[DFT-HSE06] PbCe₂Br₈ in C2/m: computed E_g (direct) = 3.79 eV
[DFT-HSE06] CPO₂NF₂ in I4̄: computed E_g (direct) = 7.85 eV, computed E_gap with SO coupling = 7.83 eV
[r2SCAN+rVV10] C₇H₉N₃O₄ in P1̄: computed E_g (direct) = 2.32 eV
[DFT-HSE06] Na₂SnSe₃ in P2₁/c: computed E_g (direct) = 2.30 eV, computed E_gap with SO coupling = 2.23 eV, computed direct band gap with SOC = 2.23 eV
[DFT-HSE06] TlAg₆F₁₂ in R3̄: computed E_g (direct) = 0.34 eV, computed E_gap with SO coupling = 0.33 eV
[DFT-HSE06] LiTlSrF₆ in P312: computed E_g (direct) = 5.78 eV, computed E_gap with SO coupling = 5.64 eV, computed direct band gap with SOC = 5.75 eV
[DFT-HSE06] InVO(PO₄) in P1̄: computed E_g (direct) = 3.05 eV
[DFT-HSE06] KNiPO4·H2O in Pmn21: computed E_g (direct) = 5.55 eV
[DFT-HSE06] Ba2BN2H in Pnma: computed E_g (direct) = 3.42 eV, computed E_gap with SO coupling = 3.42 eV
[DFT-r2SCAN] K₂UMoO₆(IO₃)₂ in P2₁/c: computed E_g (direct) = 2.44 eV, computed E_gap with SO coupling = 2.23 eV
[DFT-HSE06] AlCr3VSe8 in R3m: computed E_g (direct) = 0.42 eV
[DFT-HSE06] Cu2GeSe2S in Cmc21: computed E_g (direct) = 0.97 eV, computed E_gap with SO coupling = 0.94 eV, computed direct band gap with SOC = 0.94 eV
[DFT-HSE06] CaAgF₆ in C2/m: computed E_g (direct) = 2.07 eV
[DFT-HSE06] C₈H₂₄Cl₄N₂Pd in P4₂/mnm: computed E_g (direct) = 3.44 eV, computed E_gap with SO coupling = 3.39 eV
[DFT-HSE06] Cs₂Ac₂PuO₆ in C2/m: computed E_g (direct) = 3.21 eV
[DFT-HSE06] K₂CaZr₃O₈ in R3m: computed E_g (direct) = 5.88 eV, computed E_gap with SO coupling = 5.79 eV
[DFT-HSE06] CeGdO₂Br₂ in P4mm: computed E_g (direct) = 3.38 eV
[DFT-HSE06] KNaNpSe₃ in P2₁/m: computed E_g (direct) = 1.81 eV
[DFT-r2SCAN] Na4SnSi2Se6 in C2: computed E_g (direct) = 2.14 eV, computed E_gap with SO coupling = 1.89 eV
[DFT-HSE06] Ga4SnSb2Te in I-42m: computed E_g (direct) = 0.79 eV, computed E_gap with SO coupling = 0.56 eV, computed direct band gap with SOC = 0.56 eV
[DFT-HSE06] RbHg₂MnBr₈ in P1̄: computed E_g (direct) = 1.37 eV, computed E_gap with SO coupling = 1.17 eV
[DFT-HSE06] ordered Hf₀.₇₅Zr₀.₂₅O₂ in P1: computed E_g (direct) = 6.05 eV, computed E_gap with SO coupling = 5.76 eV, computed direct band gap with SOC = 6.04 eV
[r2SCAN+rVV10] C₆H₇BrClN in Pca2₁: computed E_g (direct) = 4.34 eV
[r2SCAN+U+rVV10] CoC₂O₄·4H₂O in P1̄: computed E_g (direct) = 3.37 eV
[GW (G0W0@r2SCAN)] rhenium ditelluride (ReTe₂) in P1̄: computed E_g (direct) = 1.37 eV, quasiparticle renormalization factor Z at the VBM = 0.77, quasiparticle weight at the conduction band minimum = 0.75, computed E_gap with SO coupling = 0.94 eV, computed direct band gap with SOC = 1.30 eV
[DFT-r2SCAN] KBiF6 in P42/mcm: computed E_g (direct) = 3.89 eV, computed E_gap with SO coupling = 3.92 eV
[DFT-HSE06] ordered Na₀.₅Li₀.₅AgI₂ in I4̄: computed E_g (direct) = 3.65 eV, computed E_gap with SO coupling = 3.36 eV, computed direct band gap with SOC = 3.36 eV
[DFT-HSE06] Ra₃TiS₅ in I4/mcm: computed E_g (direct) = 2.43 eV, computed E_gap with SO coupling = 2.44 eV, computed direct band gap with SOC = 2.44 eV
[DFT-HSE06] CsMnGe₂Br₈ in P1̄: computed E_g (direct) = 1.13 eV
[DFT-HSE06] C₈H₁₀Br₂ in C2/c: computed E_g (direct) = 5.17 eV, computed E_gap with SO coupling = 5.13 eV
[DFT-HSE06] K2PbNpS4 in P2/m: computed E_g (direct) = 1.89 eV
[DFT-HSE06] LiCa₂AcSe₄ in P2/m: computed E_g (direct) = 2.32 eV, computed E_gap with SO coupling = 2.22 eV, computed direct band gap with SOC = 2.22 eV